Simulation summary

F occupying the oxygen site in amorphous 2:1:1 In-Ga-Zn oxide (at the oxygen site bound to gallium at 1.86 and 1.90 Å and to indium at 2.05 Å before defect formation) was studied in HSE06 (remark: a learned potential made the glass; not checked against measurements; one site in one model; includes a lasting rearrangement of the glass), where its Fermi level, counted upwards from the conduction band minimum, at which the ion takes two electrons and parts into a neutral O vacancy and a distant ion (charge +1) equals 0.47 eV.

Within HSE06, the F_O defect in amorphous InGaZnO₄ with a low mass density of 5.53 g cm⁻³ (oxygen site, nearest neighbors in the defect-free cell: Ga 1.83 Å, Zn 1.98 Å, In 2.16 Å, Zn 2.49 Å) (remark: a learned potential made the glass; not checked against measurements; one site in one model) is found to have a Fermi level, counted upwards from the conduction band minimum, at which the ion takes two electrons and parts into a neutral O vacancy and a distant ion (charge +1) of 0.58 eV.

F on O's site in amorphous In-Ga oxide (In:Ga = 1:5) (at an O site originally bonded to Ga at 1.87 Å, Ga at 1.91 Å, Ga at 1.92 Å) was studied in r2SCAN (remark: a learned potential made the glass; not checked against measurements; one site in one model; includes a lasting rearrangement of the glass), where its Fermi level, counted upwards from the conduction band minimum, at which the ion takes two electrons and parts into a neutral O vacancy and a distant ion (charge +1) equals 0.44 eV.

F on O's site in amorphous In-Ga-Zn oxide (In:Ga:Zn = 1:2:1) (at an O site originally bonded to Ga at 1.95 Å, Ga at 1.98 Å, Zn at 2.03 Å, In at 2.16 Å) was studied in DD-PBE0 (remark: a learned potential made the glass; not checked against measurements; one site in one model), where its Fermi level, counted upwards from the conduction band minimum, at which the ion takes two electrons and parts into a neutral O vacancy and a distant ion (charge +1) equals 0.23 eV.

F on O's site in amorphous In-Ga-Zn oxide (In:Ga:Zn = 1:4:1) (at an O site originally bonded to Ga at 1.82 Å, Ga at 2.03 Å, Ga at 2.18 Å, In at 2.34 Å) was studied in HSE06 (remark: a learned potential made the glass; not checked against measurements; one site in one model), where its Fermi level, counted upwards from the conduction band minimum, at which the ion takes two electrons and parts into a neutral O vacancy and a distant ion (charge +1) equals 0.13 eV.